Computed values

formula	system	functional	remark	result
OH-terminated amorphous SiO2 (4.1 OH/nm²)	reaction O-H* + SiPh(OMe)3 → O-Si(OMe)3* + C6H6 (first ligand exchange), in-plane supercell area 1.45 nm²	r²SCAN+rVV10	one patch of a glass that a learned potential made	ZPE correction to the activation barrier, relative to the adsorbed state -0.06 eV; zero-point energy correction to the transition-state energy relative to the separated reactants -0.05 eV; zero-point vibrational contribution to ΔE_ads in the pre-reaction state 0.01 eV; ZPE contribution to the overall reaction energy, with reactants and products both at infinite separation 0.04 eV
Si(111) terminated with one H per outermost Si atom	etch step (*Si)2SiF2 + HF(g) → (*Si)SiF3 + *SiH (HF breaking the Si-Si back bond; once the site has reacted with 1 HF), 1.15 nm² slab cell	r²SCAN+rVV10	-	ZPE correction to the activation energy from the adsorbed state -0.12 eV; zero-point energy correction to the transition-state energy, relative to the separated reactants -0.06 eV; change in zero-point energy on adsorption, before reaction 0.06 eV; zero-point contribution to the reaction energy, referenced to the separated reactants and taken to the product 0.04 eV